Computed values

Pt2Si (P-62m) (+1.5% uniaxial strain along [1-100]) was studied in DFT (PBEsol), where its density of states N(E) averaged over approximately EF ± 0.2 eV equals 0.197 states/eV per atom, its ΔE vs. the undeformed cell equals 0.690 meV atom⁻¹ and its longitudinal stress in uniaxial tension (+) or compression (−) equals 1.195 GPa.
Within DFT (r2SCAN), NbMoS3Se (P3m1) (P = 0.5 GPa) is found to have a density of states N(E) averaged over approximately EF ± 0.2 eV of 0.436 states/eV per atom.
Mo4Re (C2/m) (-1% isotropic strain within the (001) plane) was studied in DFT (PBE), where its density of states N(E) averaged over approximately EF ± 0.2 eV equals 0.810 states/eV per atom.
Within DFT (PBE), Ni4GeSi3 (R3) (+1.5% isotropic strain within the (10-10) plane) is found to have a density of states N(E) averaged over approximately EF ± 0.2 eV of 0.374 states/eV per atom, a ΔE vs. the undeformed cell of 3.615 meV atom⁻¹ and a mean in-plane stress σ∥ (positive = tensile) of 3.151 GPa.
LaRu3Si2 (P6/mmm) (-2.4% isotropic strain within the (0001) plane) was studied in DFT (PBEsol) (remark: doubtful), where its density of states N(E) averaged over approximately EF ± 0.2 eV equals 0.959 states/eV per atom.
Within DFT (PBEsol), ScNbN2Br2 (P-6m2) (keeping the ScNbN2I2 lattice) is found to have a density of states N(E) averaged over approximately EF ± 0.2 eV of 0.781 states/eV per atom.
WMoO6 (P4/mmm) was studied in DFT (PBE) (remark: doubtful), where its density of states N(E) averaged over approximately EF ± 0.2 eV equals 0.103 states/eV per atom.
MoTaS2Se2 (P-6m2) was studied in r2SCAN+rVV10, where its density of states N(E) averaged over approximately EF ± 0.2 eV equals 0.422 states/eV per atom.
TaMo3CN (Cm) (+1.5% biaxial strain in the (001) plane) was studied in DFT (PBEsol), where its density of states N(E) averaged over approximately EF ± 0.2 eV equals 0.572 states/eV per atom, its ΔE vs. the undeformed cell equals 7.357 meV atom⁻¹ and its mean in-plane stress σ∥ (positive = tensile) equals 6.287 GPa.
CdSiN2 (P-6m2) was studied in DFT (PBE), where its density of states N(E) averaged over approximately EF ± 0.2 eV equals 0.449 states/eV per atom and its average band velocity magnitude at EF equals 4.033 10⁵ m/s.
Co2HfSi2 (I4/mmm) (+2.4% biaxial strain in (001), no Poisson relaxation) was studied in LDA (VWN), where its density of states N(E) averaged over approximately EF ± 0.2 eV equals 0.613 states/eV per atom.
ReIrCu2As6 (R-3) (P = 4 GPa) was studied in DFT-LDA, where its density of states N(E) averaged over approximately EF ± 0.2 eV equals 0.610 states/eV per atom.
Sc3TiN4 (Pm-3m) (+1.5% biaxial strain in the (110) plane) was studied in DFT-LDA, where its density of states N(E) averaged over approximately EF ± 0.2 eV equals 0.173 states/eV per atom.
Within DFT (PBE), Ti2V2GeSi (P4mm) (keeping the Hf2V2GeSi lattice) is found to have a density of states N(E) averaged over approximately EF ± 0.2 eV of 0.654 states/eV per atom.
Within DFT (PBE), shandite Ni3Sn2S2 (P = 20 GPa) is found to have a density of states N(E) averaged over approximately EF ± 0.2 eV of 0.436 states/eV per atom.
L12 NbZn3 was studied in DFT (r2SCAN), where its density of states N(E) averaged over approximately EF ± 0.2 eV equals 0.328 states/eV per atom, its average band velocity magnitude at EF equals 5.743 10⁵ m/s, its G_Hill equals 79.71 GPa, its Young's modulus (Voigt–Reuss–Hill average) equals 199.9 GPa, its elastic constant C11 equals 214.1 GPa and its elastic constant C12 equals 95.89 GPa.
TiZr4N5 (Immm) was studied in LDA (VWN), where its density of states N(E) averaged over approximately EF ± 0.2 eV equals 0.360 states/eV per atom.
silver (I4/mmm) was studied in RPBE, where its density of states N(E) averaged over approximately EF ± 0.2 eV equals 0.276 states/eV per atom and its average band velocity magnitude at EF equals 14.16 10⁵ m/s.
Within DFT (PBEsol), Ga2InAsSb2 (I-4m2) ([001], [110] shear strain component = +4.5%) is found to have a density of states N(E) averaged over approximately EF ± 0.2 eV of 0.385 states/eV per atom and a shear stress of 0.884 GPa.
Within DFT (PBE), TiTaNbC3 (P3m1) (+2.25% biaxial strain in the (10-10) plane) is found to have a density of states N(E) averaged over approximately EF ± 0.2 eV of 0.325 states/eV per atom.
MgPt (Pm-3m) was studied in WC, where its density of states N(E) averaged over approximately EF ± 0.2 eV equals 0.487 states/eV per atom and its average band velocity magnitude at EF equals 6.787 10⁵ m/s.
Ti3Nb (Amm2) was studied in DFT (PBE), where its density of states N(E) averaged over approximately EF ± 0.2 eV equals 1.573 states/eV per atom, its average band velocity magnitude at EF equals 2.656 10⁵ m/s and its total-energy difference E − E_Pm-3m equals -34.26 meV atom⁻¹.
Within revPBE, NaAg2 (Fd-3m) is found to have a density of states N(E) averaged over approximately EF ± 0.2 eV of 0.288 states/eV per atom.
Within DFT (PBEsol), hcp cadmium (P6_3/mmc) (-4.5% isotropic strain within the (0001) plane) (remark: doubtful) is found to have a density of states N(E) averaged over approximately EF ± 0.2 eV of 0.222 states/eV per atom, an average band velocity magnitude at EF of 14.73 10⁵ m/s and a ΔE vs. the undeformed cell of 65.81 meV atom⁻¹.